Computed values

Formula & System & Method & Mean strain-clamped static permittivity, electronic plus ionic & Smallest principal value of ε$_{r}$^S (static) & Intermediate principal clamped static permittivity ε^S & Largest principal static relative permittivity ε^S \\
\hline
monoclinic (P21/c) HfO$_{2}$ with V on 12.5% of cation sites and N on 6.25% of anion sites & zero pressure, one Hf$_{28}$V$_{4}$O$_{60}$N$_{4}$ SQS & r²SCAN+rVV10 & 21.2 & 18.4 & 20.9 & 24.2 \\